formula, space group, case, method, remark, result
ZnO, -, "vacancy on the oxygen sublattice, net charge 0 e", r²SCAN, "such values missed their lab check, which had only other elements", "initial-state contribution to the Zn 2p XPS binding-energy shift from the pristine crystal, averaged over 4 atoms 1.7 Å from the defect centre 1.03 eV; initial-state Zn 2p core-level binding energy shift relative to the pristine crystal for an atom 3.3 Å from the defect center 0.03 eV"
InGaZnO4, P2/m, "substitutional aluminum impurity at the zinc site neighboring fluorine at an interstitial site, ordered rows of gallium and zinc, defect charge 0", r²SCAN, "such values missed their lab check, which had only other elements", initial-state Zn 2p core-level binding energy shift relative to the pristine crystal for an atom 2.6 Å from the defect center -0.14 eV; initial-state Ga 2p core-level binding energy shift relative to the pristine crystal for an atom 2.7 Å from the defect center 0.23 eV; initial-state Zn 2p core-level binding energy shift relative to the pristine crystal for an atom 2.9 Å from the defect center -0.15 eV; initial-state Ga 2p core-level binding energy shift relative to the pristine crystal for an atom 3.5 Å from the defect center -0.34 eV; initial-state Ga 2p core-level binding energy shift relative to the pristine crystal for an atom 3.8 Å from the defect center 0.15 eV